DFT results

MACE-MPA-0 (machine-learned potential) gives copper indium aluminum oxide (Cu₃In₂AlO₆) [C2/m] (+4.5% biaxial strain in the (010) plane) a strain-induced change in total energy of 42.89 meV atom⁻¹ and a mean in-plane stress (negative in compression) of 11.14 GPa.

CHGNet 0.3.0 (machine-learned potential) gives a sheet of TiTe2 (+3.6% biaxial strain in its plane) a strain-induced change in total energy of 3.475 meV atom⁻¹ and a mean in-plane 2D stress (positive = tensile) of 0.398 N/m.

MACE-MPA-0 (machine-learned potential) gives HfNb2CN2 [P3m1] (+4.5% shear strain between [1-100] and [0001]) a strain-induced change in total energy of 12.56 meV atom⁻¹ and a τ of 7.960 GPa.

PET-OMAD-S (machine-learned potential) gives ordered Ta₁.₅Nb₀.₅O₅ [Pmm2] (+1% biaxial strain in the (100) plane) a strain-induced change in total energy of 3.762 meV atom⁻¹ and a mean in-plane stress (negative in compression) of 4.701 GPa.

DFT-PBEsol gives In₃GaTe₃Se [Immm] (+0.8% uniaxial strain along [100]) (remark: doubtful) a strain-induced change in total energy of 0.497 meV atom⁻¹.

CHGNet 0.3.0 (machine-learned potential) gives a 2D sheet of HfSnS₂Se₂ (+6% biaxial strain in its plane) a strain-induced change in total energy of 30.20 meV atom⁻¹ and a mean in-plane 2D stress (positive = tensile) of 1.804 N/m.

CHGNet 0.3.0 (machine-learned potential) gives GeHf2O6 [C222] (+1% biaxial strain in the (100) plane) a strain-induced change in total energy of 0.636 meV atom⁻¹ and a mean in-plane stress (negative in compression) of 0.495 GPa.

DFT-PBEsol gives nickel oxide (NiO) [P4₂/mmc] (+2% uniaxial strain along [100]) a strain-induced change in total energy of 2.570 meV atom⁻¹ and a uniaxial stress (+ tensile, − compressive) of 4.462 GPa.

CHGNet 0.3.0 (machine-learned potential) predicts that barium iron niobium oxide (Ba₂FeNbO₆) [Amm2] (-0.5% biaxial strain in the (001) plane) has a strain-induced change in total energy of 0.420 meV atom⁻¹ and a mean in-plane stress (negative in compression) of -0.960 GPa.

DFT-r2SCAN gives InGaAl₂As₂Sb₂ [Pm] (+1.2% biaxial strain in the (001) plane) a strain-induced change in total energy of 2.844 meV atom⁻¹ and a mean in-plane stress (negative in compression) of 1.388 GPa.

DFT-PBEsol predicts that wurtzite AlAs [P63mc] (+3% biaxial strain in the (0001) plane, other dimensions held) has a strain-induced change in total energy of 21.27 meV atom⁻¹ and a mean in-plane stress (negative in compression) of 4.700 GPa.

DFT-PBE predicts that ordered Si₀.₅Ge₀.₅ [R3̄m] (+2% uniaxial strain along [11-20]) has a strain-induced change in total energy of 3.601 meV atom⁻¹ and a uniaxial stress (+ tensile, − compressive) of 2.605 GPa.

DFT (LDA) predicts that cubic Rb₃Bi (-0.75% uniaxial strain along [111]) has a strain-induced change in total energy of 0.221 meV atom⁻¹ and a uniaxial stress (+ tensile, − compressive) of -0.223 GPa.

SevenNet-0 (machine-learned potential) gives Bi2RuFeO6 [R3] (-3% biaxial strain in the (11-20) plane, other dimensions held) a strain-induced change in total energy of 11.77 meV atom⁻¹ and a mean in-plane stress (negative in compression) of -4.642 GPa.

MACE-MPA-0+D3(BJ) (machine-learned potential) gives strontium zirconium tin oxide (Sr₂ZrSnO₆) [P4/m] (+1% biaxial strain in the (001) plane) a strain-induced change in total energy of 2.328 meV atom⁻¹ and a mean in-plane stress (negative in compression) of 2.656 GPa.

SevenNet-0 (machine-learned potential) gives SnSi3Ge4 [R3m] (-3.6% biaxial strain in the (10-10) plane, other dimensions held) a strain-induced change in total energy of 29.03 meV atom⁻¹ and a mean in-plane stress (negative in compression) of -5.995 GPa.